Within LDA, Pt4Bi3SbSe4 [Cm] (remark: doubtful: the average over energy may be far from the value at the Fermi level itself, and can even change the other way) is found to have a D(E) averaged from about 0.4 eV below to about 0.4 eV above E_F of 0.424 states/eV per atom.
Mg2TaN3 [C2/c] was studied in HSEsol, where its calculated band-gap energy equals 2.62 eV.
Within r²SCAN, a boron substitutional on silicon in orthorhombic dibarium silicate (1/4 substitution) is found to have a total spin magnetic moment of the cell of 1 Bohr magnetons and a maximum site-projected spin moment of 0.474 Bohr magnetons.
Within r²SCAN+rVV10, a neutral yttrium vacancy (site 2 of 2) in Y6As5S [C2/m] (36 atoms per supercell) is found to have a D(E) averaged from about 0.4 eV below to about 0.4 eV above E_F of 0.132 states/eV per atom.
Within r²SCAN+SOC, La2PtPd [R-3m] (remark: doubtful: it includes the strain energy of another functional's geometry) is found to have a heat of formation of -0.99 eV per atom.
CoAsP [P21/c] was studied in MACE-MPA-0 (machine-learned potential), where its G_H equals 98.56 GPa, its isotropic Young's modulus in the Voigt–Reuss–Hill (VRH) scheme equals 245.7 GPa, its highest phonon frequency at q = 0 for the cell used in the calculation equals 403.9 cm⁻¹, its Voigt-Reuss-Hill Poisson ratio ν_VRH equals 0.247, its isotropic aggregate V_P equals 6.798 km s⁻¹ and its aggregate shear-wave velocity V_S equals 3.942 km s⁻¹.
the RuRhZnSn(1 1 0) surface [F-43m] (thickness t = 8.7 Å) was studied in r²SCAN+rVV10, where its work function Φ equals 4.76 eV.
Mn2FeSn3 [Cmmm] was studied in rev-vdW-DF2, where its D(E) averaged from about 0.4 eV below to about 0.4 eV above E_F equals 0.670 states/eV per atom, its spin polarisation near the Fermi level equals -23.80 % and its maximum site-projected spin moment equals 2.370 Bohr magnetons.
Within r²SCAN, a gallium substitutional on platinum (site 2 of 3) in tetragonal Pt3Al [P4/mbm] (1/24 substitution) is found to have a D(E) averaged from about 0.4 eV below to about 0.4 eV above E_F of 0.416 states/eV per atom.
Within PET-OMAD-S (machine-learned potential), BaCaZn2Ge2 [P-3m1] is found to have a bulk elastic modulus of 46 GPa.
Within rev-vdW-DF2, a 2D sheet of LaFI2 [P6_3/mmc] (2 monolayers) is found to have a VBM depth below vacuum of 6.57 eV.
YScRu3Ni [R3m] was studied in r²SCAN, where its volume equals 16.3 Å3/atom.
Within MACE-MPA-0 (machine-learned potential), Sn3Bi12S19Cl2 [Cm] (close dopant pair) (remark: doubtful: it includes the strain energy of another functional's geometry) is found to have a defect pairing energy (negative when pairing is favourable) of -0.057 eV.
A bismuth substitutional on germanium (4-fold site) in Sn2Ge3SiN8 [Imm2] (1/6 substitution) was studied in HSE06 (remark: doubtful), where its total spin magnetic moment of the cell equals 0.000 Bohr magnetons and its maximum site-projected spin moment equals 0.000 Bohr magnetons.
BaCuAs [Cmcm] was studied in r²SCAN, where its D(E) averaged from about 0.4 eV below to about 0.4 eV above E_F equals 0.124 states/eV per atom.
Within vdW-DF, the ScPt2Zn(1 1 0) surface [P4/mmm] (thickness t = 9.3 Å) is found to have a surface formation energy of 1.21 J/m².
Within BLYP, the MgH2OCl2(1 0 0) surface [Pnma] (thickness t = 4.4 Å) is found to have an electron affinity of 1.70 eV.
Within GAM, the (001) surface of TaNi4P2 [P42/mnm] (3.5 Å film) is found to have a calculated band-gap energy of 0.00 eV.
Within GGA-PBEsol, Hf4CuZn [P4/mmm] is found to have a D(E) averaged from about 0.2 eV below to about 0.2 eV above E_F of 0.735 states/eV per atom, a G_H of 54.21 GPa, an isotropic Young's modulus in the Voigt–Reuss–Hill (VRH) scheme of 142.0 GPa, a C11 of 193.9 GPa, a C12 of 81.98 GPa and a C13 of 103.7 GPa.
A neutral La interstitial in MgLaSb2 [P4/nmm] (64-atom cell) was studied in OFR2, where its D(E) averaged from about 0.4 eV below to about 0.4 eV above E_F equals 0.464 states/eV per atom.
N substituting for C (next to 3 Hf and 3 Ti) in Hf3TiC2S2 [P3m1] (1 in 8) was studied in OFR2, where its D(E) averaged from about 0.4 eV below to about 0.4 eV above E_F equals 0.269 states/eV per atom.
VMn2Al5 [I4/mmm] was studied in GGA-PBEsol, where its D(E) averaged from about 0.2 eV below to about 0.2 eV above E_F equals 0.441 states/eV per atom, its spin polarisation near the Fermi level equals -42.48 %, its G_H equals 91.78 GPa, its isotropic Young's modulus in the Voigt–Reuss–Hill (VRH) scheme equals 224.9 GPa, its C11 equals 227.5 GPa and its C12 equals 101.3 GPa.
Ti4Mo3 [C2/m] was studied in MS-PBEl, where its D(E) averaged from about 0.2 eV below to about 0.2 eV above E_F equals 1.260 states/eV per atom.
Ga8Se3S5 [Cm] was studied in PET-MAD-S 1.6+D3(BJ) (machine-learned potential), where its volume equals 22.5 Å3/atom.
Within HSE06, the (010) surface of Rb2CuTaSe4 [Fddd] (6.9 Å film) is found to have an electron affinity of 2.15 eV.
A (110)-oriented slab of MnBiO4 (~8 Å thick, indexed on the ordered crystal's axes) was studied in r²SCAN, where its work function Φ equals 6.10 eV.
IrCu2Al4 [Cmmm] was studied in vdW-DF2, where its D(E) averaged from about 0.4 eV below to about 0.4 eV above E_F equals 0.213 states/eV per atom.
TaNbWAl9 [Fmm2] was studied in r²SCAN-L, where its D(E) averaged from about 0.4 eV below to about 0.4 eV above E_F equals 0.313 states/eV per atom.
the orthorhombic GdVO3(0 0 1) surface (thickness t = 10.5 Å) was studied in HSE06 (remark: not the ground state; doubtful), where its electron affinity equals 2.19 eV.
Within SevenNet-0 (machine-learned potential), Zn substituting for Ni in Rh7Ni [Fm-3m] (1 in 4) is found to have a substitution energy E_sub of -0.72 eV.
the Ta3Mo(1 0 0) surface [I4/mmm] (thickness t = 4.6 Å) was studied in r²SCAN+SOC, where its surface formation energy equals 2.72 J/m².
the MgHgO2(0 0 1) surface [C2/c] (thickness t = 5.3 Å) was studied in GGA-PBEsol, where its electron affinity equals 3.42 eV.